First-principles data

Pd5CdAs [P4/mmm], on the lattice of Pd5InAs by HISS → calculated band gap 0.00 eV
monoclinic InAl₄Sb₄P [No. 8] by r²SCAN+SOC → energy of mixing from InAl4Sb5 and InAl4P5 in the Cm structure 28.11 meV/atom